DFT results

GFN1-xTB (tight binding) run on zinc-blende AlP (space group F-43m), +2% uniaxial strain along [110], other dimensions held finished: strain energy E_s = 3.077 meV atom⁻¹, uniaxial stress σ (positive in tension) = 2.274 GPa
PET-MAD-S 1.6 (machine-learned potential) run on trigonal YScInN₃ (space group P3m1), (101̄0) in-plane biaxial strain of -0.75% finished: strain energy E_s = 1.622 meV atom⁻¹, mean in-plane normal stress in the tension-positive convention = -2.803 GPa
MACE-MPA-0 (machine-learned potential) run on CdZn3Se3Te (space group Cm), +1.5% uniaxial strain along [001] finished: strain energy E_s = 0.926 meV atom⁻¹, uniaxial stress σ (positive in tension) = 0.754 GPa
PBEsol+D3(BJ) run on rhombohedral MgHg₃S₂Te₂ (space group R3m), +2% biaxial (0001) strain at constant perpendicular cell length finished: strain energy E_s = 7.387 meV atom⁻¹, mean in-plane normal stress in the tension-positive convention = 2.072 GPa